ordered PbS0.25Se0.25Te0.5 (R3m), sulfur-site chlorine (Cl_S), 1 out of 4; PBE; computed widest band gap in the vicinity of the Fermi level 0.214 eV; computed HOMO-LUMO gap 0.000 eV
CuPt-ordered Ga0.5Al0.5As; PBEsol; computed widest band gap in the vicinity of the Fermi level 0.820 eV; computed HOMO-LUMO gap 0.820 eV
Ta2O5 (Cmmm); HSEsol; computed widest band gap in the vicinity of the Fermi level 3.510 eV; computed HOMO-LUMO gap 3.510 eV; vs expt.: Ta2O5 (phase not stated): band gap 3.9 eV
ordered SnSe1.25S0.75 (Cm); LAK; computed widest band gap in the vicinity of the Fermi level 0.976 eV; computed HOMO-LUMO gap 0.976 eV
ordered Al0.25In0.75N (P-43m); r2SCAN; computed widest band gap in the vicinity of the Fermi level 0.841 eV; computed HOMO-LUMO gap 0.841 eV
NaInOS (Pmm2); PBE (remark: doubtful: the k-points may have missed a band edge, or a crossing of bands); computed widest band gap in the vicinity of the Fermi level 0.224 eV
YLuSe2F2 (R-3m); PBEsol0; computed widest band gap in the vicinity of the Fermi level 3.323 eV; computed HOMO-LUMO gap 3.323 eV
SnSi5C6 (C2), neutral Si-on-C antisite (site 3 of 3), 36-atom cell; PBEsol; computed widest band gap in the vicinity of the Fermi level 0.749 eV; computed HOMO-LUMO gap 0.749 eV